| crystal | symmetry | system | expt. | method | result |
|---|---|---|---|---|---|
| monoclinic BaTi₂Te₄ | C2/m, #12 | - | - | r2SCAN meta-GGA | shear modulus 18 GPa; Young's modulus 44 GPa |
| rocksalt chromium(II) sulfide | - | - | CrS (phase not stated): formation enthalpy = -150.5 kJ/mol (298.15 K) | r2SCAN meta-GGA | formation energy -0.89 eV per atom |
| BiNiO2F | Cc | - | - | r²SCAN+rVV10 | net magnetic moment 0.00 μB per atom |
| tetragonal MnCo | P4/nmm, #129 | - | - | r2SCAN meta-GGA | shear modulus 86 GPa; Young's modulus 212 GPa |
| tetragonal FeMo₂O₄ | I4₁/amd, #141 | - | - | r²SCAN+U | formation energy -1.80 eV per atom |
| keutschite (AgCu₂AsS₄) | - | - | - | HSE06 hybrid DFT | calculated band gap 1.23 eV |
| chalcopyrite AgGaSe2 | I-42d | (211) surface | - | r2SCAN meta-GGA | surface energy 0.45 J/m² |
| monoclinic Ga₃S₇ | Cc, #9 | - | - | r²SCAN+rVV10 | formation energy -0.54 eV per atom |